## rhombohedral NaLiTaNbO6 [R3]
DFT-PBEsol results
remark: doubtful: it includes the strain energy of another functional's geometry
ΔE_mix vs. R3 Li2TaNbO6 and R3 Na2TaNbO6: 15.57 meV/atom